Relaxed structures from a DFT study of these cases:
- the sublimation Li4(C4F9O)4(s) → Li4(C4F9O)4(g) (C4F9O has SMILES [O-]C(C(F)(F)F)(C(F)(F)F)C(F)(F)F); molecular crystal
- the sublimation 1/4 Li4(C4F9O)4(s) → LiC4F9O(g) (C4F9O has SMILES [O-]C(C(F)(F)F)(C(F)(F)F)C(F)(F)F); molecular crystal
- solid Li4(C4F9O)4 (C4F9O has SMILES [O-]C(C(F)(F)F)(C(F)(F)F)C(F)(F)F); molecular crystal
- gaseous Li4(C4F9O)4 (C4F9O has SMILES [O-]C(C(F)(F)F)(C(F)(F)F)C(F)(F)F)
- gaseous LiC4F9O, the monomer of Li4(C4F9O)4 (C4F9O has SMILES [O-]C(C(F)(F)F)(C(F)(F)F)C(F)(F)F)

They can include metastable forms, forms that only their symmetry keeps from distorting, and reference structures, such as a clean host or a free molecule. Many lattices were held, and may come from another functional.

The crystal (Li4(C4F9O)4), relaxed in rev-vdW-DF2 with the lattice free:
{"group": "P2_1/c", "cell": {"a": 16.473, "b": 11.075, "c": 16.728, "beta": 104.4}, "sites": [["C", "4e", 0.0516, 0.622, 0.6522], ["C", "4e", 0.065, 0.0589, 0.2498], ["C", "4e", 0.1002, 0.1537, 0.5558], ["C", "4e", 0.1144, 0.5456, 0.7193], ["C", "4e", 0.1555, 0.6289, 0.7941], ["C", "4e", 0.1951, 0.1562, 0.6045], ["C", "4e", 0.2092, 0.0653, 0.6786], ["C", "4e", 0.2201, 0.5054, 0.4329], ["C", "4e", 0.2498, 0.1158, 0.5443], ["C", "4e", 0.2731, 0.687, 0.5256], ["C", "4e", 0.2869, 0.5488, 0.5114], ["C", "4e", 0.377, 0.5296, 0.4977], ["C", "4e", 0.4136, 0.0865, 0.3001], ["C", "4e", 0.4149, 0.1912, 0.3634], ["C", "4e", 0.4254, 0.5375, 0.8474], ["C", "4e", 0.4878, 0.1041, 0.2576], ["F", "4e", 0.013, 0.1149, 0.1848], ["F", "4e", 0.0204, 0.0256, 0.3035], ["F", "4e", 0.0224, 0.1434, 0.8286], ["F", "4e", 0.0351, 0.5615, 0.5785], ["F", "4e", 0.0488, 0.1516, 0.6076], ["F", "4e", 0.0801, 0.0601, 0.5027], ["F", "4e", 0.0824, 0.2412, 0.0108], ["F", "4e", 0.0855, 0.7298, 0.6398], ["F", "4e", 0.1011, 0.705, 0.8167], ["F", "4e", 0.1221, 0.1456, 0.2887], ["F", "4e", 0.1445, 0.0097, 0.9534], ["F", "4e", 0.1704, 0.5424, 0.1591], ["F", "4e", 0.1799, 0.1159, 0.7403], ["F", "4e", 0.1903, 0.7146, 0.5101], ["F", "4e", 0.193, 0.5612, 0.8609], ["F", "4e", 0.2069, 0.5819, 0.3682], ["F", "4e", 0.2173, 0.6966, 0.7743], ["F", "4e", 0.2192, 0.1624, 0.4679], ["F", "4e", 0.2412, 0.1041, 0.9083], ["F", "4e", 0.2576, 0.5047, 0.0373], ["F", "4e", 0.2925, 0.0445, 0.7098], ["F", "4e", 0.3066, 0.7133, 0.6079], ["F", "4e", 0.309, 0.7386, 0.9806], ["F", "4e", 0.3296, 0.1625, 0.5728], ["F", "4e", 0.3385, 0.1971, 0.3814], ["F", "4e", 0.3793, 0.5424, 0.9039], ["F", "4e", 0.3836, 0.5612, 0.4213], ["F", "4e", 0.3964, 0.6285, 0.7913], ["F", "4e", 0.3989, 0.0892, 0.0097], ["F", "4e", 0.4269, 0.2008, 0.8298], ["F", "4e", 0.4344, 0.5938, 0.554], ["F", "4e", 0.4402, 0.644, 0.1917], ["F", "4e", 0.4636, 0.1875, 0.1947], ["F", "4e", 0.474, 0.1778, 0.4353], ["F", "4e", 0.4941, 0.0632, 0.6142], ["F", "4e", 0.4959, 0.5005, 0.2785], ["Li", "4e", 0.1665, 0.0802, 0.0808], ["Li", "4e", 0.2298, 0.1534, 0.2397], ["Li", "4e", 0.286, 0.5587, 0.6865], ["Li", "4e", 0.3285, 0.1622, 0.1319], ["O", "4e", 0.1748, 0.0031, 0.1869], ["O", "4e", 0.2174, 0.2307, 0.1329], ["O", "4e", 0.278, 0.0157, 0.0776], ["O", "4e", 0.3398, 0.0874, 0.2419]]}

A free molecule (16 C, 36 F, 4 Li and 4 O atoms), relaxed in rev-vdW-DF2:
60
pbc="F F F"
F 3.167 -1.767 3.681
F 3.708 -1.295 1.607
F 2.462 0.098 2.745
F -0.838 -2.379 2.691
F 0.755 -3.352 3.86
F 0.399 -1.195 4.053
F 2.745 -3.967 1.853
F 0.686 -4.042 1.095
F 2.215 -2.949 -0.027
F -3.268 2.194 3.418
F -2.784 0.196 2.636
F -1.307 1.289 3.822
F -3.899 1.748 0.648
F -2.392 2.683 -0.636
F -3.277 3.817 1.032
F -3.887 -0.581 -1.147
F -2.925 -1.976 0.239
F -3.984 -2.738 -1.536
F -1.863 -3.646 -3.227
F -1.392 -3.853 -1.091
F 0.076 -2.959 -2.445
F 3.119 2.204 0.388
F 4.137 0.604 -0.704
F 4.237 2.669 -1.45
F 0.191 2.666 -2.486
F 1.604 3.809 -1.264
F 2.132 3.28 -3.327
F -0.454 3.983 0.831
F -1.098 3.994 2.927
F -1.031 -1.025 -4.07
F -3.207 -1.166 -3.837
F 3.585 0.784 -3.501
F 1.422 0.576 -3.796
F 0.528 2.66 2.272
F 2.462 -0.773 -2.421
F -2.102 0.514 -2.94
C 2.712 -1.238 2.525
C 0.441 -2.23 3.178
C 1.777 -3.25 1.243
C -2.279 1.441 2.884
C -2.841 2.592 0.663
C -3.189 -1.742 -1.1
C -1.262 -3.044 -2.175
C 3.43 1.754 -0.865
C 1.529 2.836 -2.202
C -0.694 3.205 1.913
C -2.058 -0.836 -3.209
C 2.417 0.534 -2.878
C 1.403 -1.912 1.977
C -1.678 2.03 1.558
C -1.819 -1.609 -1.861
C 2.104 1.478 -1.659
O 0.788 -1.074 1.11
O -1.004 1.066 0.885
O -0.938 -0.928 -1.089
O 1.193 0.882 -0.851
Li -1.144 -0.876 0.881
Li 0.959 0.874 1.081
Li 0.985 -1.088 -0.836
Li -0.757 1.031 -1.066

A free molecule (16 C, 36 F, 4 Li and 4 O atoms), relaxed in rev-vdW-DF2:
60
pbc="F F F"
F 0.501 -4.389 2.644
F -1.018 -3.071 1.747
F 0.363 -4.183 0.463
F 3.051 -3.91 1.381
F 2.515 -2.658 -0.35
F 3.586 -1.781 1.346
F 1.902 -0.488 3.108
F 0.293 -1.794 3.814
F 2.364 -2.522 3.816
F 4.281 2.84 -0.338
F 2.964 1.859 1.13
F 4.167 0.65 -0.242
F 1.633 3.892 -0.179
F 0.401 3.161 -1.834
F 2.414 3.964 -2.229
F -0.712 3.832 1.629
F 0.249 2.298 2.859
F -1.543 3.341 3.601
F -3.578 1.3 3.466
F -1.577 0.501 3.887
F -2.809 -0.425 2.333
F 0.367 -2.387 -2.771
F -1.283 -3.541 -1.913
F -1.372 -2.915 -4.016
F -1.828 1.102 -2.993
F -0.53 -0.194 -4.187
F -2.71 -0.382 -4.361
F 1.814 1.486 -3.514
F 3.924 1.604 -2.921
F -3.917 1.449 0.636
F -3.534 3.424 1.514
F -3.798 -2.354 -2.557
F -3.837 -0.318 -1.74
F 2.736 -0.189 -2.448
F -3.066 -1.962 -0.517
F -2.413 2.761 -0.262
C 0.281 -3.514 1.64
C 2.624 -2.68 1.022
C 1.461 -1.792 3.125
C 3.445 1.795 -0.159
C 1.691 3.226 -1.359
C -0.971 2.82 2.494
C -2.467 0.78 2.902
C -1.002 -2.532 -2.775
C -1.695 -0.173 -3.494
C 2.701 1.185 -2.533
C -2.951 2.352 0.937
C -3.118 -1.466 -1.801
C 1.241 -2.27 1.645
C 2.228 1.764 -1.151
C -1.816 1.692 1.8
C -1.653 -1.186 -2.294
O 0.693 -1.267 0.918
O 1.244 0.985 -0.643
O -1.014 0.944 1.005
O -0.923 -0.662 -1.28
Li 0.91 0.653 1.262
Li 0.999 -0.931 -0.991
Li -1.226 -0.971 0.634
Li -0.683 1.249 -0.905

A free molecule (4 C, 9 F, 1 Li and 1 O atoms), relaxed in rev-vdW-DF2:
15
pbc="F F F"
F -2.164 0.622 0.245
F -1.934 -1.557 0.225
F -1.2 -0.409 1.939
F -0.957 -0.811 -2.188
F 1.145 -0.214 -2.249
F -0.407 1.291 -1.855
F 1.922 1.332 -0.136
F 0.126 2.001 0.913
Li 1.637 -1.499 1.666
O 0.795 -1.434 0.155
F 1.423 0.46 1.816
C -1.327 -0.401 0.566
C -0.031 -0.003 -1.613
C 0.862 0.924 0.59
C 0.11 -0.306 -0.074

A free molecule (4 C, 9 F, 1 Li and 1 O atoms), relaxed in rev-vdW-DF2:
15
pbc="F F F"
F -1.549 0.71 1.826
F -1.22 1.972 0.069
F -2.264 0.043 -0.134
F -0.603 -1.83 1.622
F 1.306 -2.084 0.588
F -0.571 -2.157 -0.551
F 1.552 -0.548 -1.661
F -0.399 0.309 -2.146
Li 1.894 1.983 0.523
O 1.079 0.573 1.102
F 1.183 1.583 -1.283
C -1.244 0.669 0.513
C 0.073 -1.534 0.484
C 0.586 0.289 -1.232
C 0.176 0.024 0.28
